## hexagonal Mn3Ge, under biaxial strain of +2.4% in the (0001) plane
DFT (r2SCAN) results
remark: without LO-TO splitting
maximum zone-center phonon frequency (no LO-TO splitting): 256 cm⁻¹

## SrCdAg5 [I-4m2]
PET-OMat-S (machine-learned potential) results
remark: without LO-TO splitting
maximum zone-center phonon frequency (no LO-TO splitting): 180 cm⁻¹

## Zr4C2SbTe [P-6m2]
DFT (PBEsol) results
remark: without LO-TO splitting
maximum zone-center phonon frequency (no LO-TO splitting): 541 cm⁻¹

## hexagonal Zr6Si2P [P-62m, no. 189]
PET-MAD-S 1.6 (machine-learned potential) results
remark: without LO-TO splitting
maximum zone-center phonon frequency (no LO-TO splitting): 369 cm⁻¹

## KAgSiF6 [P312]
PET-MAD-S 1.6 (machine-learned potential) results
remark: without LO-TO splitting
maximum zone-center phonon frequency (no LO-TO splitting): 695 cm⁻¹

## orthorhombic Rh2AgZn3 [Cmmm, no. 65]
hybrid DFT (HSE06) results
remark: without LO-TO splitting
maximum zone-center phonon frequency (no LO-TO splitting): 225 cm⁻¹

## ZrTe [P-6m2], +2.4% biaxial strain in the (10-10) plane, other dimensions held
DFT (PBEsol) results
remark: without LO-TO splitting
maximum zone-center phonon frequency (no LO-TO splitting): 192 cm⁻¹

## monoclinic MgZn2PBr3 [Pm, no. 6], constrained to the CdZn2PBr3 lattice
DFT (PBEsol) results
remark: without LO-TO splitting
maximum zone-center phonon frequency (no LO-TO splitting): 394 cm⁻¹

## tetragonal GaAl4N2Sb3 [I-4m2, no. 119]
DFT (PBEsol) results
remark: without LO-TO splitting
maximum zone-center phonon frequency (no LO-TO splitting): 529 cm⁻¹

## Rb4SSe [P4/mmm], +0.5% biaxial strain in the (001) plane
DFT (PBEsol) results
remark: without LO-TO splitting
maximum zone-center phonon frequency (no LO-TO splitting): 155 cm⁻¹

## CeSnO4 [P4/mmm], -4.5% biaxial strain in the (001) plane
rev-vdW-DF2 results
remark: without LO-TO splitting
maximum zone-center phonon frequency (no LO-TO splitting): 592 cm⁻¹

## Li3VS3Se [R3m]
hybrid DFT (HSE06) results
remark: without LO-TO splitting
maximum zone-center phonon frequency (no LO-TO splitting): 531 cm⁻¹

## cubic Ni2AuGa [Fm-3m, no. 225]
AM05 results
remark: without LO-TO splitting
maximum zone-center phonon frequency (no LO-TO splitting): 219 cm⁻¹

## tetragonal LaCo2Ga2B [P4/mmm, no. 123]
DFT (r2SCAN) results
remark: without LO-TO splitting
maximum zone-center phonon frequency (no LO-TO splitting): 526 cm⁻¹

## Sr2Li2AsPO8 [Amm2]
DFT (r2SCAN) results
remark: without LO-TO splitting
maximum zone-center phonon frequency (no LO-TO splitting): 1061 cm⁻¹

## rhombohedral Ba2LaTaO6 [R-3, no. 148]
MACE-MPA-0 (machine-learned potential) results
remark: without LO-TO splitting
maximum zone-center phonon frequency (no LO-TO splitting): 740 cm⁻¹